DFT results

formula; space group; theory; atomic volume [Å³/atom]
La3YP4; Cmmm, No. 65; r²SCAN+rVV10; 26.4
CoFe(PO4)2; P21/m; r²SCAN+U; 11.3
Ca2As; Fm-3m, No. 225; r²SCAN+rVV10; 27.9
GdPSe2S2; P-1, No. 2; r²SCAN+rVV10; 25.0
DyNiGe; Pnma, No. 62; r2SCAN; 17.5
Cs2TeI4Br2; I4/mmm, No. 139; r²SCAN+rVV10; 41.6
Ca8CuGa2; C2/m, No. 12; r2SCAN; 30.6
C15H15CuN2O6P; P-1; r²SCAN+rVV10; 9.5
SrNiZn2Ga; P4/mmm, No. 123; r2SCAN; 19.9
Ac2N2Te; C2/c, No. 15; r2SCAN; 24.2
La4CeP5; I4/m, No. 87; r²SCAN+rVV10; 27.2
ZrIrPtIn; I-4m2; r2SCAN; 17.3
MgNiPd6; P4/mmm, No. 123; r2SCAN; 14.6
BaAgIn2Ga; I4mm, No. 107; r2SCAN; 26.1
Ba2Au4Ga3Bi; P-4m2; r2SCAN; 24.5
BaLaMnNbO6; P1, No. 1; r²SCAN+U; 13.7